CuAu₄ZnAl₂ in R3̄m, no. 166; DFT-r2SCAN (remark: metallic, and in good metals electrons carry most of the heat); K/μ 5.41; P-wave velocity VP 3.74 km/s; transverse wave speed cT 1.44 km/s; vm 1.63 km/s; Debye temperature 195 K; amorphous limit of the lattice thermal conductivity 0.59 W m⁻¹ K⁻¹
Sc₃GeN in Cmcm, no. 63; DFT-r2SCAN; optical dielectric constant (real part, 633 nm) 6.3; ε2 at 633 nm 13
ordered Ni₃Sb₀.₅As₀.₅ in P4/mmm, no. 123; DFT-r2SCAN (remark: metallic, and in good metals electrons carry most of the heat); K/μ 2.73; P-wave velocity VP 5.24 km/s; transverse wave speed cT 2.60 km/s; vm 2.92 km/s; Debye temperature 380 K; amorphous limit of the lattice thermal conductivity 1.1 W m⁻¹ K⁻¹
Hf5S8 in R-3m; DFT-r2SCAN; ε2^inter(0.5 eV) 10; ε2^inter(0.75 eV) 5.3; ε2^inter(1 eV) 13; ε2^inter(1.25 eV) 13; ε2^inter(1.5 eV) 9.0; ε2^inter(2 eV) 3.1
HfTiNiIr in F4̄3m, no. 216; DFT-r2SCAN; E_form -0.67 eV per atom
thiourea (CH₄N₂S) in Pnma, no. 62; r2SCAN+rVV10; density of states effective mass for electrons 2.8 m₀; conduction band effective density of states Nc at 300 K 1.2e+20 cm^-3; ΔE to next CB 0.00 eV; effective hole mass 1.3 m₀; mdh* 4.0 m₀; hole effective density of states (Nv) at 300 K 2e+20 cm^-3
NdP3O9 in C2221; GW (G₀W₀@r2SCAN) (remark: 4f levels left out); theoretical direct gap Eg^dir 9.08 eV; Z factor at the valence band edge 0.81; QP weight at the CBM 0.87
ScZr₂NiCu₂Ga₃ in Amm2, no. 38; DFT-r2SCAN; volume 15.9 Å^3/atom